- NaRuF6 in #148, +1% biaxial strain in the (0001) plane: BLYP volume 14.5 Å³/atom
- Ga3AlN3As in #156: r2SCAN volume 13.7 Å³/atom